Simulation summary

Compound & System & Theory & Hirshfeld spin population on each ethylene ligand \\
\hline
gaseous RhCp(C2H4)2⁺ & doublet, cation of: (cyclopentadienyl)bis(ethylene)rhodium & ωB97X-D3(BJ) & 0.08 \\